Calculated properties

We ran HSE06 hybrid DFT on KMnO4 (R-3m) and found that its calculated smallest direct band-gap energy Eg,dir is 3.42 eV.
When TlLuWO6 (Pc) is calculated with HSE06 hybrid DFT, the calculated smallest direct band-gap energy Eg,dir is 2.67 eV and the calculated density is 9.35 g/cm^3.
We ran HSE06 hybrid DFT on tetragonal Cu2CdGeSe4 and found that its calculated smallest direct band-gap energy Eg,dir is 0.85 eV. Measurements on it find a band gap of 1.29 eV (α, stannite type).
When MnAlCl5 (C2/c) is calculated with r2SCAN+U, the calculated smallest direct band-gap energy Eg,dir is 4.60 eV.